CaSnTeO₆ (space group P312), +3% uniaxial strain along [1-100] / PBEsol / electron effective mass 0.40 m0
Rh₂Pd₃Pt₃ (space group C222) / PET-OMAD-S (machine-learned potential) / Hill-averaged shear modulus GH 77.83 GPa / VRH-averaged elastic modulus E 211.2 GPa / ν (Hill average) 0.357 / longitudinal sound velocity vl (polycrystalline) 4.673 km s⁻¹ / isotropic aggregate VS 2.205 km s⁻¹ / θD from elastic constants 303.7 K